First-principles data

Ti₃WO₈ (Immm), +2.4% biaxial strain in the (001) plane, other dimensions held / DFT (PBEsol) (remark: doubtful) / strain energy: 21.54 meV atom⁻¹ / mean in-plane normal stress in the tension-positive convention: 13.33 GPa
PbMn2F6 (P-31m) / r2SCAN meta-GGA / average volume per atom: 15 Å^3/atom
BiScO₄ (Cmmm), at 6 GPa / DFT (PBEsol) / calculated energy gap: 0.4 eV
Sr2TeCl2 (R-3m) / DFT-LDA / average volume per atom: 31 Å^3/atom
Cs2PbTe2 (Ibam), +2.4% biaxial strain in the (001) plane / r2SCAN meta-GGA / calculated minimum direct band gap: 1.969 eV
Sn3Se4 (C2/m) / MACE-MPA-0 (machine-learned potential) / min. optical phonon freq. at Γ (imag. as negative): 44.87 cm⁻¹
NiPd₂ (I4/mmm), spins alternating (001) planes / PBEsol+SOC / net magnetization: 0.0 μB/atom
Al₃Cu₃Ni₃NbTi₂ (Imm2) / r2SCAN meta-GGA / average DOS within approximately ±0.4 eV of the Fermi level: 0.353 states/eV per atom
ordered CrGe₂Se₀.₅Te₂.₅ (C2/m) / r2SCAN meta-GGA / average DOS within approximately ±0.4 eV of the Fermi level: 0.280 states/eV per atom / spin polarisation in the vicinity of the Fermi level: 89.84 % / maximum spin magnetic moment on a single atom: 3.867 μB
CuCoTi₆ (I4/mmm) / SevenNet-l3i5 (machine-learned potential) / formation energy: -0.2 eV/atom
Al₄CO₄ (Cmc2₁), +2% biaxial strain in the (001) plane / r2SCAN meta-GGA (remark: doubtful) / hole effective mass (harmonic mean over directions): 2.179 m_0
SrCsH₃ (Pm-3m) / PET-OMat-S (machine-learned potential) (remark: without LO-TO splitting) / highest optical phonon frequency at Γ: 988 cm⁻¹
IrCo (P3m1) / DFT (PBEsol) / crystallographic density Dx: 16.67 g/cm^3 / mean nearest-neighbour distance: 2.495 angstrom / lattice parameter along the a axis: 2.641 angstrom / unit-cell edge length c: 8.282 angstrom / avg. NN distance at the Ir site (12 neighbors): 2.646 angstrom
CoRhScSi₂ (C2), +0.5% uniaxial strain along [100] / DFT (PBEsol) / average volume per atom: 14 Å^3/atom
IrPd (I41/amd) / DFT (PBEsol) / Debye temperature from elastic constants: 379.4 K
InCu₇ (Fm-3m) / DFT (PBEsol) / bulk modulus B: 147 GPa